RhSc₄ (P2₁/c, #14), no spin by PBE => volume 22 Å³/atom